Calculated properties

| Formula | Space group | Method | a-axis lattice thermal conductivity at room temperature (r2SCAN, phonon BTE) [W/(m·K)] | Lattice contribution to the thermal conductivity along b at room temperature (Boltzmann transport, r2SCAN meta-GGA) [W/(m·K)] | c-axis lattice thermal conductivity at room temperature from the Boltzmann transport equation with r2SCAN [W/(m·K)] | Phonon MFP at 50% of cumulative κ_L at room temperature from the Boltzmann transport equation with r2SCAN [nm] | κ_L (avg., isotopically pure, 300 K, r2SCAN-BTE) [W/(m·K)] | Proportion of heat-carrying phonon scattering due to four-phonon interactions in an r2SCAN BTE calculation at room temperature [%] |
|---|---|---|---|---|---|---|---|---|
| AgCuIn2Te2Se2 | C2 | r²SCAN+rVV10 | 2.11 | 1.82 | 2.28 | 75.7 | 2.08 | 25.9 |